{"compound": "B1 Fe2 In2 La1", "space_group": "No. 123", "method": "hybrid DFT (HSE06)", "calculated electronic band gap [eV]": 0.00}
{"compound": "tantalum tetraboride (TaB4)", "space_group": "No. 194", "method": "sX-LDA", "calculated electronic band gap [eV]": 0.00}